Simulation summary

optB88-vdW run on Al₄InN₁₀Sc₄Y in P-1 (remark: doubtful: it includes the strain energy of another functional's geometry) finished: energy of mixing from YSc2Al2N5 and InSc2Al2N5 in the C2/m structure = -2.939 meV/atom